Calculated properties

r2SCAN+rVV10 run on C9H21ClF3N3Si in R3c finished: shear modulus of elasticity = 6.9 GPa, tensile modulus = 17.6 GPa, lateral contraction ratio ν = 0.28, mass per unit volume = 1.56 g cm⁻³, K = 13.5 GPa, universal elastic anisotropy (A_U) = 0.79
r2SCAN meta-GGA run on Cu2MnSbO4 in P-3m1 finished: Curie point T_c = 350 K, mean-field critical temperature = 663 K, Curie–Weiss θ = 663 K, spin wave (SW) bandwidth W_SW = 125 meV
r2SCAN meta-GGA run on Co5Ni5Pt2 in C2/m finished: ρλ along the worst axis = 11.0 ×10⁻¹⁶ Ω m², current spin polarisation P = 62 %
r2SCAN+rVV10 run on orthorhombic zinc monoantimonide in Pbca finished: zinc 3d occupation number per atom = 10, centroid of the occupied Zn 3d PDOS (E_VBM = 0) = -7.52 eV, antimony 5s occupation number per atom = 1.8, centroid of the occupied Sb 5s PDOS (E_VBM = 0) = -9.51 eV, antimony 5p occupation number per atom = 4.0, centroid of the occupied Sb 5p PDOS (E_VBM = 0) = -2.87 eV
r2SCAN meta-GGA run on MgZn10In in Pmmm finished: average QTAIM charge of Mg = 1.58 e, average QTAIM charge of Zn = -0.18 e, average QTAIM charge of In = 0.21 e
r2SCAN+rVV10 shifted to the HSE06 gap run on CsRbGeSe2S in C2/m finished: static index of refraction (electronic only) = 2.06, high-frequency dielectric constant ε_∞ = 4.25, refractive index at a wavelength of 589 nm = 2.16, long-wavelength Δn = 0.128, birefringence at 589 nm = 0.148, photon energy at which the direct absorption coefficient reaches 1 μm⁻¹ = 2.98 eV
r2SCAN meta-GGA run on Sc4GaSnN2 in P-6m2 finished: nitrogen electric field gradient (V_zz) = 0.26 ×10²¹ V/m², EFG asymmetry parameter η at the N site = 0.00, N NQCC (absolute value) = 0.127 MHz, highest-frequency N NQR line = 0.096 MHz
r2SCAN meta-GGA run on Sr4Pt3Au in Pmm2 finished: shear modulus of elasticity = 24.7 GPa, tensile modulus = 64.4 GPa, lateral contraction ratio ν = 0.30, mass per unit volume = 8.70 g cm⁻³, K = 53.3 GPa, universal elastic anisotropy (A_U) = 0.29